{"formula": "SrIn3Sn2", "sg": "Cmmm", "xc": "r²SCAN", "flat-surface solar absorptance [%]": 22, "Q_LSP (−ε′/ε″) at 633 nm": 1.08, "633 nm reflectivity [%]": 78, "visible light transmittance of a film 10 nm thick [%]": 18}
{"formula": "TiMoC2", "sg": "R-3m", "xc": "r²SCAN", "flat-surface solar absorptance [%]": 43, "Q_LSP (−ε′/ε″) at 633 nm": 0.00, "633 nm reflectivity [%]": 47, "visible light transmittance of a film 10 nm thick [%]": 32, "reflectance contrast between polarisations at 633 nm [points]": 6, "second-largest principal plasma energy ħω_p as a fraction of the largest": 1}
{"formula": "HfZrSiCl2", "sg": "P3m1", "xc": "r²SCAN+rVV10", "flat-surface solar absorptance [%]": 54, "Q_LSP (−ε′/ε″) at 633 nm": 0.00, "633 nm reflectivity [%]": 34}
{"formula": "CaPt2Al2", "sg": "P4/nmm", "xc": "r²SCAN+rVV10", "flat-surface solar absorptance [%]": 31, "second-largest principal plasma energy ħω_p as a fraction of the largest": 1, "⟨σ_abs⟩/V over the 400–700 nm band for a small sphere in H₂O [μm² per μm³]": 28.0}
{"formula": "Ca3Ga2Ge", "sg": "Cmcm", "xc": "r²SCAN+rVV10", "flat-surface solar absorptance [%]": 53, "Q_LSP (−ε′/ε″) at 633 nm": 0.00, "633 nm reflectivity [%]": 46, "visible light transmittance of a film 10 nm thick [%]": 28, "reflectance contrast between polarisations at 633 nm [points]": 13}
{"formula": "Zr6RhTe2", "sg": "P-62m", "xc": "r²SCAN", "flat-surface solar absorptance [%]": 42, "Q_LSP (−ε′/ε″) at 633 nm": 0.00, "633 nm reflectivity [%]": 55, "visible light transmittance of a film 10 nm thick [%]": 21}
{"formula": "SrTl3", "sg": "Pm-3m", "xc": "r²SCAN", "flat-surface solar absorptance [%]": 15, "Q_LSP (−ε′/ε″) at 532 nm": 2.67, "532 nm reflectivity [%]": 84, "visible light transmittance of a film 10 nm thick [%]": 39, "reflectance contrast between polarisations at 532 nm [points]": 0, "second-largest principal plasma energy ħω_p as a fraction of the largest": 1}
{"formula": "K2TlTe6", "sg": "I4/mmm", "xc": "r²SCAN+rVV10", "flat-surface solar absorptance [%]": 32, "Q_LSP (−ε′/ε″) at 633 nm": 7.60, "633 nm reflectivity [%]": 70, "visible light transmittance of a film 10 nm thick [%]": 81, "reflectance contrast between polarisations at 633 nm [points]": 77}
{"formula": "Li5CuIn3", "sg": "P3m1", "xc": "r²SCAN", "flat-surface solar absorptance [%]": 35, "Q_LSP (−ε′/ε″) at 300 nm": 1.02, "300 nm reflectivity [%]": 64, "visible light transmittance of a film 10 nm thick [%]": 55, "reflectance contrast between polarisations at 300 nm [points]": 4, "second-largest principal plasma energy ħω_p as a fraction of the largest": 1}
{"formula": "RbIn4", "sg": "I4/mmm", "xc": "r²SCAN", "flat-surface solar absorptance [%]": 40, "Q_LSP (−ε′/ε″) at 300 nm": 1.17, "300 nm reflectivity [%]": 65, "visible light transmittance of a film 10 nm thick [%]": 21, "reflectance contrast between polarisations at 300 nm [points]": 3, "second-largest principal plasma energy ħω_p as a fraction of the largest": 1}
{"formula": "Ca3Ni6RuB2", "sg": "R-3m", "xc": "r²SCAN", "flat-surface solar absorptance [%]": 40, "Q_LSP (−ε′/ε″) at 633 nm": 0.43, "633 nm reflectivity [%]": 60, "visible light transmittance of a film 10 nm thick [%]": 31, "reflectance contrast between polarisations at 633 nm [points]": 8}
{"formula": "LiMg2Ga", "sg": "P63/mmc", "xc": "r²SCAN", "flat-surface solar absorptance [%]": 40, "Q_LSP (−ε′/ε″) at 250 nm": 2.53, "250 nm reflectivity [%]": 78, "visible light transmittance of a film 10 nm thick [%]": 12}